Simulation summary

Task: estimate the DFT-r2SCAN result for ZrIrIn<sub>5</sub> (P4/mmm).
Answer: lattice constant a 4.575 Å and lattice constant c 7.304 Å

Q: What does DFT-r2SCAN give for As substituting for Co in Co3N (P6322) (1 in 18) (remark: doubtful)?
A: The lattice constant a is 4.695 Å, the lattice constant c is 4.160 Å, the mean distance from the doped site to its 2 nearest neighbours is 2.220 Å and the change in volume per atom is 5.066 %.

Q: What does DFT-PBEsol give for CrNi<sub>8</sub> (I4/mmm)?
A: The lattice constant a is 7.348 Å and the lattice constant c is 3.460 Å.

In experiments on URe2 (P63/mmc), a = 5.433, c = 8.501 Å (MgZn2 type, high-temperature form, above 180 C).
Task: estimate the DFT-PBEsol result for C14 Laves phase URe<sub>2</sub>.
Answer: lattice constant a 5.473 Å, lattice constant c 8.122 Å, density 19.24 g/cm³, mean distance to the nearest neighbour 2.615 Å and mean distance from U to its nearest neighbour 2.646 Å

Q: What does DFT-r2SCAN give for Mo substituting for Pt in L12 Pt3Ag (Pm-3m) (1 in 24)?
A: The lattice constant a is 3.969 Å, the mean distance from the doped site to its 12 nearest neighbours is 2.770 Å and the change in volume per atom is 0.074 %.

Q: What does DFT-r2SCAN give for Nb<sub>5</sub>Ge (Cmmm)?
A: The lattice constant a is 4.433 Å, the lattice constant b is 13.61 Å, the lattice constant c is 3.475 Å, the density is 8.509 g/cm³, the mean distance to the nearest neighbour is 2.802 Å and the shortest distance between two atoms is 2.787 Å.

Q: What does DFT-r2SCAN give for substitutional lead on the arsenic site (4-fold site) in Ca<sub>2</sub>Cu<sub>4</sub>GeAs<sub>3</sub> (C222) (1 in 9)?
A: The lattice constant a is 5.800 Å, the lattice constant b is 5.857 Å, the lattice constant c is 10.48 Å, the mean distance from the doped site to its 4 nearest neighbours is 2.668 Å and the change in volume per atom is 2.179 %.

Q: What does DFT-HSE06 give for Rb2MgClBr3 (Immm)?
A: The lattice constant a is 5.033 Å, the lattice constant b is 5.343 Å, the lattice constant c is 17.20 Å, the density is 3.378 g/cm³, the mean distance to the nearest neighbour is 2.862 Å and the mean distance from Cl to its 2 nearest neighbours is 2.517 Å.

Q: What does DFT-r2SCAN give for substitutional silicon on the aluminum site (next to 2 As and 2 P) in InAl<sub>3</sub>P<sub>2</sub>As<sub>2</sub> (P-4m2) (1 in 12)?
A: The lattice constant a is 4.023 Å, the lattice constant c is 11.26 Å, the mean distance from the doped site to its 4 nearest neighbours is 2.361 Å and the change in volume per atom is -0.560 %.

Task: estimate the DFT-r2SCAN result for Ir<sub>7</sub>Cd (Immm).
Answer: lattice constant a 5.493 Å, lattice constant b 5.498 Å, lattice constant c 7.771 Å, density 20.63 g/cm³, mean distance to the nearest neighbour 2.747 Å and mean distance from Cd to its 12 nearest neighbours 2.748 Å

As measured, CdSe (P63mc) has a = 4.3 Å (hexagonal, point group 6mm, single crystal).
Task: estimate the DFT-HSE06 result for wurtzite CdSe.
Answer: lattice constant a 4.348 Å and lattice constant c 7.088 Å

Task: estimate the DFT-r2SCAN result for substitutional vanadium on the tungsten site in monoclinic WP<sub>2</sub> (8.33% V).
Answer: lattice constant a 8.484 Å, lattice constant b 3.186 Å, lattice constant c 7.435 Å, mean distance from the doped site to its 11 nearest neighbours 2.654 Å and change in volume per atom -0.539 %

Q: What does DFT-r2SCAN give for HgZn2S2Se (P3m1)?
A: The lattice constant a is 3.989 Å and the lattice constant c is 9.870 Å.

Task: estimate the DFT-r2SCAN result for YFe4As2 (P42/mnm).
Answer: lattice constant a 7.559 Å and lattice constant c 3.725 Å

Task: estimate the DFT-PBEsol result for SiSn (P2/m).
Answer: lattice constant a 7.386 Å, lattice constant b 4.182 Å and lattice constant c 10.41 Å

Task: estimate the DFT-r2SCAN result for Sn<sub>3</sub>GeSi<sub>10</sub> (R3m).
Answer: lattice constant a 4.031 Å and lattice constant c 69.29 Å

Task: estimate the DFT-r2SCAN result for substitutional copper on the cadmium site (site 4 of 4) in Cd<sub>4</sub>HgSeTe<sub>4</sub> (P1) (1 in 12).
Answer: lattice constant a 4.540 Å, lattice constant b 6.408 Å, lattice constant c 12.04 Å, mean distance from the doped site to its 4 nearest neighbours 2.576 Å and change in volume per atom -2.405 %

Q: What does DFT-r2SCAN give for InBP<sub>2</sub> (P3m1)?
A: The lattice constant a is 3.647 Å and the lattice constant c is 12.63 Å.

Q: What does DFT-r2SCAN give for substitutional thallium on the aluminum site (site 2 of 3) in In<sub>2</sub>GaAl<sub>3</sub>As<sub>6</sub> (P1) (1 in 12)?
A: The lattice constant a is 4.122 Å, the lattice constant b is 8.251 Å, the lattice constant c is 9.239 Å, the mean distance from the doped site to its 4 nearest neighbours is 2.667 Å and the change in volume per atom is 1.194 %.

Q: What does DFT-r2SCAN give for substitutional nickel on the zinc site in Cu<sub>2</sub>ZnSnS<sub>4</sub> (I-4) (1 in 4)?
A: The lattice constant a is 5.407 Å, the lattice constant c is 10.74 Å, the mean distance from the doped site to its 4 nearest neighbours is 2.253 Å and the change in volume per atom is -0.999 %.

Q: What does DFT-r2SCAN give for substitutional yttrium on the niobium site in A15 Nb<sub>3</sub>Te (1 in 24)?
A: The lattice constant a is 5.296 Å, the mean distance from the doped site to its 14 nearest neighbours is 3.115 Å and the change in volume per atom is 1.515 %.

Q: What does DFT-r2SCAN give for substitutional tellurium on the antimony site in Ga<sub>3</sub>NPSb (C2) (1 in 5)?
A: The lattice constant a is 5.386 Å, the lattice constant b is 16.05 Å, the lattice constant c is 3.797 Å, the mean distance from the doped site to its 4 nearest neighbours is 2.640 Å and the change in volume per atom is 0.522 %.

Q: What does DFT-r2SCAN give for Au<sub>8</sub>MgIn<sub>15</sub> (F-43m)?
A: The lattice constant a is 13.09 Å.

Task: estimate the DFT-r2SCAN result for CdZn<sub>7</sub>S<sub>7</sub>Se (Pm).
Answer: lattice constant a 6.712 Å, lattice constant b 3.857 Å and lattice constant c 12.74 Å